Computed values

DFT-PBEsol predicts that Zn5SeTe4 (space group I-4) has a calculated direct band gap of 1.178 eV.
SCAN gives BaAg2SiS3Se (space group P1) a calculated direct band gap of 1.475 eV.
r2SCAN+D3(BJ) predicts that C₄H₂N₄S₄ (space group C2/c) (under 3 GPa pressure) has a calculated direct band gap of 3.254 eV.
GW (G0W0 from PBE) gives rocksalt magnesium sulphide (space group Fm-3m) a calculated direct band gap of 5.180 eV.
M05-2X gives Cs4Pb4I3Cl9 (space group Pm) a calculated direct band gap of 5.975 eV.
GW (G0W0 from r2SCAN) predicts that RuO4 (space group C2/c) (+2% biaxial strain in the (001) plane) has a calculated direct band gap of 5.016 eV.
DFT-r2SCAN predicts that sphalerite zinc(II) selenide ([110], [001] shear strain component = +2.4%) has a calculated direct band gap of 1.796 eV. In experiments on unstrained ZnSe (F-43m), the band gap is 2.8 eV (bulk).
PBE0-1/3 gives wurtzite cadmium selenide (space group P6₃mc) ([11-20], [0001] shear strain component = +2.25%) a calculated direct band gap of 2.691 eV. In experiments on unstrained CdSe (hexagonal, P63mc), the band gap is 1.74 eV.